First-principles data

1. (11-1) Mn5PdPt4 surface (#12): r2SCAN specific surface energy 2.0 J m⁻²
2. LaScHfO5 (#55): r2SCAN computed band gap Eg 4.4 eV
3. (01-11) Rb4MnCl6 surface (#167): r2SCAN+U+rVV10 specific surface energy 0.3 J m⁻²
4. Cu5InTe4 (P1): r2SCAN net magnetization 0.0 Bohr magnetons per atom
5. BaVS3 (barium vanadium trisulfide) (#63): r2SCAN+rVV10 formation enthalpy -1.6 eV/atom
6. BaMoAgP3 (#2): r2SCAN mass per unit volume 5.83 g/cm3, energy above the convex hull of competing phases 99 meV per atom, cohesive energy of the solid 4.09 eV/atom, DOS(EF) 0.22 per eV per atom
7. Mn3O2Se (#15): r2SCAN formation enthalpy -1.5 eV/atom
8. PdSiTeO6 (#149): HSE06 computed band gap Eg 3.5 eV